Simulation summary

[PBE] MgZnSnGeO6 (R3) (remark: doubtful: it includes the strain energy of another functional's geometry): energy of mixing from MgZnGe2O6 and MgZnSn2O6 in the R3 structure = 6.960 meV/atom